Within HSE03, Pb4SnS4Te (R3m) (+4.5% uniaxial strain along [010], other dimensions held) is found to have a theoretical energy gap of 0.44 eV.
Within HSE03, C5 Si3 Ti2 (#156) (uniaxial [1-100] strain of +2.4%) is found to have a theoretical energy gap of 1.48 eV.
In2Al5 (I4/mmm) was studied in r²SCAN+rVV10, where its theoretical energy gap equals 0.00 eV.
Cd2 Hg1 S3 (#156) (biaxially strained by +1% in the (0001) plane) was studied in PBEsol0, where its theoretical energy gap equals 1.85 eV.
Within PBEsol, Cu2 S1 Se3 Sn1 Zn1 (#8) ((001)-plane biaxial strain: +3%, cell clamped out of plane) is found to have a theoretical energy gap of 0.00 eV. When Cu2ZnSn(S0.25Se0.75)4 (alloy, kesterite, I-4) is measured, the optical gap is 1.1 eV (film, solar cell absorber, S/(S+Se) ratio by EDS, external quantum efficiency).
Within PBEsol, PdIn (Pm-3m) (at 3 GPa) is found to have a theoretical energy gap of 0.00 eV. In experiments on PdIn (B2, Pm-3m) at ambient pressure, the band gap is 0 eV (a metal, no gap).
Tl2Ba2CuO6 (Cmce) was studied in AM05, where its theoretical energy gap equals 0.00 eV.
Within HSE06@PBE, Cd1 O4 Sn2 Zn1 (#44) (P = 3 GPa) is found to have a theoretical energy gap of 1.04 eV.